DFT results

| crystal | space group | method | remark | formation enthalpy [eV per atom] |
|---|---|---|---|---|
| hafnium copper silicide HfCuSi2 | No. 129 | BLYP | doubtful: it includes the strain energy of another functional's geometry | -0.25 |
| francium gallium sulfide FrGaS2 | No. 15 | HSE06 hybrid DFT | - | -1.14 |
| cesium telluride Cs2Te5 | No. 12 | MS2 | doubtful: it includes the strain energy of another functional's geometry | -0.62 |
| As5GaIn6Sb2 | No. 160 | r2SCAN+SOC | doubtful: it includes the strain energy of another functional's geometry | -0.31 |